Computed values

| formula | symmetry | functional | refractive index at 589 nm (along a) | refractive index at 589 nm (along b) | refractive index at 589 nm (along c) |
|---|---|---|---|---|---|
| LiBaErS3 | Cmcm | r²SCAN shifted to the HSE06 gap | 2.39 | 2.32 | 2.34 |